Simulation summary

transition-state theory on r²SCAN+rVV10 predicts that one Ne atom in hydrogenated amorphous silicon, with 10% H (modelled as H12Si108) (at one cell's bottleneck, in a ring of 8 Si atoms, centred 1.15 Å from the nearest atom of the undisturbed glass, closest contact Ne to H 2.02 Å) (remark: not checked against measurements; a learned potential made the glass; the top is approximate, as no saddle converged; uncertain by an order of magnitude or more; a real film may be far more permeable) has a log10 of the permeability in mol/(m s Pa) (that cell's, dilute gas, 25 °C) of -51.0, a log10 of the permeability in mol/(m s Pa) (that cell's, dilute gas, 200 °C) of -37.4 and a log10 of the permeability in mol/(m s Pa) (that cell's, dilute gas, 400 °C) of -30.5.
transition-state theory on r²SCAN+rVV10 gives one NH3 molecule in reduced-density amorphous SiO2 (at the bottleneck in one periodic cell, closest contact 2.28 Å between H of the gas and O of the glass, opening centred 2.79 Å from the nearest atom of the undisturbed structure) (remark: not checked against measurements; the glass is a bond-switching model; may hold only below about 10^2 Pa; what the saddle joins is unconfirmed; the top is approximate, as no saddle converged; uncertain by an order of magnitude or more; a real film may be far more permeable) a log10 of the permeability in mol/(m s Pa) (that cell's, dilute gas, 25 °C) of -11.9.
transition-state theory on r²SCAN+rVV10 predicts that one N2 molecule in a-Al2SiO5 (diffusion bottleneck of a single cell, in an Al3Si3O6 ring, centered 1.59 Å from the closest atom of the guest-free glass, closest contact d(N–O) = 2.37 Å) (remark: not checked against measurements; a learned potential made the glass; bonds of the glass change; uncertain by an order of magnitude or more; a real film may be far more permeable) has a log10 of the permeability in mol/(m s Pa) (that cell's, dilute gas, 25 °C) of -58.6, a log10 of the permeability in mol/(m s Pa) (that cell's, dilute gas, 200 °C) of -42.7, a log10 of the permeability in mol/(m s Pa) (that cell's, dilute gas, 400 °C) of -34.7 and a log10 of the permeability in mol/(m s Pa) (that cell's, dilute gas, 900 °C) of -26.4.
transition-state theory on r²SCAN+rVV10 gives one Ar atom in borophosphosilicate glass with three B and two P to 14 Si (modelled as Si28B6P4O75) (at one cell's bottleneck, in a ring of 5 Si, 1 B, 1 P and 7 O atoms, centred 2.24 Å from the nearest atom of the undisturbed glass, closest contact Ar to B 2.65 Å) (remark: not checked against measurements; the glass is a bond-switching model; uncertain by an order of magnitude or more; a real film may be far more permeable) a log10 of the permeability in mol/(m s Pa) (that cell's, dilute gas, 25 °C) of -29.0, a log10 of the permeability in mol/(m s Pa) (that cell's, dilute gas, 200 °C) of -23.5, a log10 of the permeability in mol/(m s Pa) (that cell's, dilute gas, 400 °C) of -20.7 and a log10 of the permeability in mol/(m s Pa) (that cell's, dilute gas, 900 °C) of -17.9.
transition-state theory on r²SCAN+rVV10 predicts that one triplet O2 molecule in OSG network (SiCOH) of composition Si27C18O45H54 with 1.5 silicon atoms per CH3 group (at the bottleneck in one periodic cell, closest contact 2.43 Å between O of the gas and H of the glass, opening centred 1.81 Å from the nearest atom of the undisturbed structure) (remark: not checked against measurements; the glass is a bond-switching model; the search can miss sites where the gas takes an electron or reacts; what the saddle joins is unconfirmed; the top is approximate, as no saddle converged; uncertain by an order of magnitude or more; a real film may be far more permeable) has a log10 of the permeability in mol/(m s Pa) (that cell's, dilute gas, 25 °C) of -16.6, a log10 of the permeability in mol/(m s Pa) (that cell's, dilute gas, 200 °C) of -15.6 and a log10 of the permeability in mol/(m s Pa) (that cell's, dilute gas, 400 °C) of -15.0.
transition-state theory on r²SCAN+rVV10 gives one Kr atom in a-HfO2 (diffusion bottleneck of a single cell, in an Hf4O4 ring, centered 1.99 Å from the closest atom of the guest-free glass, closest contact d(Kr–O) = 2.47 Å) (remark: not checked against measurements; a learned potential made the glass; bonds of the glass change; a lower path may be missing; uncertain by an order of magnitude or more; a real film may be far more permeable) a log10 of the permeability in mol/(m s Pa) (that cell's, dilute gas, 25 °C) of -114.9, a log10 of the permeability in mol/(m s Pa) (that cell's, dilute gas, 200 °C) of -77.8 and a log10 of the permeability in mol/(m s Pa) (that cell's, dilute gas, 400 °C) of -59.0.
transition-state theory on rev-vdW-DF2 on r²SCAN+rVV10 geometries predicts that one Ar atom in SiO2 (amorphous, Si:OH = 6:1, model formula Si36O75H6) (remark: not checked against measurements; the glass is a bond-switching model; uncertain by an order of magnitude or more; a real film may be far more permeable) has a log10 of the permeability in mol/(m s Pa) (dilute gas, 25 °C, median over 5 cells) of -31.0, a log10 of the permeability in mol/(m s Pa) (dilute gas, 200 °C, median over 5 cells) of -24.8 and a log10 of the permeability in mol/(m s Pa) (dilute gas, 400 °C, median over 5 cells) of -21.6.
transition-state theory on PBE0-D3(BJ) on r²SCAN+rVV10 geometries predicts that one triplet O2 molecule in hydrogenated amorphous silicon carbonitride (SiCN:H) with 21% H (modelled as Si46N32C26H28) (remark: not checked against measurements; the glass is a bond-switching model; the search can miss sites where the gas takes an electron or reacts; for the intact gas, which may also react with the glass; may be too low, as a cell with no path isn't counted; uncertain by an order of magnitude or more; a real film may be far more permeable; in some cells another electronic state may be lower) has a log10 of the permeability in mol/(m s Pa) (dilute gas, 25 °C, median over 3 cells) of -38.0, a log10 of the permeability in mol/(m s Pa) (dilute gas, 200 °C, median over 3 cells) of -29.6 and a log10 of the permeability in mol/(m s Pa) (dilute gas, 400 °C, median over 3 cells) of -25.3.